Computed values

* orthorhombic Zr₂Hf₄LuY in Pmm2: LAK density of states within about 0.4 eV of the Fermi level 0.791 states/eV per atom
* WGeSi in I4mm: LDA density of states within about 0.4 eV of the Fermi level 0.198 states/eV per atom
* cubic Si₄Ge₃C in P-43m, neutral C on the Si site (C(Si)), 64 atoms per supercell: optB88-vdW density of states within about 0.4 eV of the Fermi level 0.094 states/eV per atom
* L21 SnMnNi₂: PBEsol density of states within about 0.4 eV of the Fermi level 0.646 states/eV per atom, spin polarisation near the Fermi level -26.59 %, largest spin moment on one atom 3.437 μB
* hexagonal HgPd₃ in P6₃/mmc: LDA (remark: doubtful) density of states within about 0.4 eV of the Fermi level 0.784 states/eV per atom
* hexagonal Rh₃Fe₃SiGe₂ in P-6: r2SCAN density of states within about 0.4 eV of the Fermi level 0.569 states/eV per atom, spin polarisation near the Fermi level -64.47 %, largest spin moment on one atom 2.966 μB
* trigonal Au₂Li in P-3m1, neutral Li self-interstitial (Liᵢ), +1.2% biaxial strain in the (0001) plane (cubic {111}), 27-atom supercell: PBEsol density of states within about 0.4 eV of the Fermi level 0.241 states/eV per atom
* orthorhombic Hf₅CN₄ in Immm: MS2 density of states within about 0.4 eV of the Fermi level 0.269 states/eV per atom
* MnP-type NiSi, Ge incorporated on the Si sublattice (Ge(Si)), 12.5% Ge doping: LDA density of states within about 0.4 eV of the Fermi level 0.281 states/eV per atom
* HfTi2VO8 in Cmm2: r2SCAN density of states within about 0.4 eV of the Fermi level 0.076 states/eV per atom, spin polarisation near the Fermi level 98.27 %, largest spin moment on one atom 0.796 μB
* hexagonal TaZrN₂ in P-6m2: PBEsol density of states within about 0.4 eV of the Fermi level 0.360 states/eV per atom
* monoclinic HgSnSeTe in Pm, As incorporated on the Se sublattice (As(Se)) (next to 1 Hg and 5 Sn), 25% As doping, -1.6% biaxial strain in the (100) plane ({100} in the parent tetragonal cell): rVV10 density of states within about 0.4 eV of the Fermi level 0.386 states/eV per atom